First-principles data

1. amorphous SiO₂ with an OH coverage of 4.1 nm⁻², etch step (*O)2SiF(OH) + HCl(g) → (*O)2SiClF + H2O(g) (HCl replacing OH), initial first coordination shell of one Si: F at 1.59 Å and O at 1.59, 1.61, 1.63 Å, in-plane cell area 1.45 nm²: transition-state theory on HSE06-D3(BJ)//r²SCAN+rVV10 (remark: r2SCAN+rVV10 missed its lab check on barriers; one patch of a glass that a learned potential made; one site of one small amorphous model; the reference surface relaxed to a lower form; the surface is metastable, as it has a lower form) log10 of the kinetic constant in s⁻¹ for the adsorbed molecule passing over the barrier at 25 °C -4.3, log10 of the kinetic constant in s⁻¹ for the adsorbed molecule passing over the barrier at 250 °C 2.7, log10 of the kinetic constant in s⁻¹ for the adsorbed molecule passing over the barrier at 600 °C 6.4
2. clean germanium (111) surface with a 2×2 array of adatoms, reaction Si3H8(g) → SiH(SiH3)2* + H* (dissociative adsorption; SiH(SiH3)2 goes to the Ge rest atom and H to the Ge adatom) at an adatom and the nearest rest atom (bare Ge and bare Ge), 1.66 nm² surface cell: transition-state theory on r²SCAN+rVV10 (remark: this method missed its lab check on barriers) log10[k(300 °C)/s⁻¹], starting from the adsorbed state 6.2, log10[k(400 °C)/s⁻¹], starting from the adsorbed state 7.1, log10[k(500 °C)/s⁻¹], starting from the adsorbed state 7.7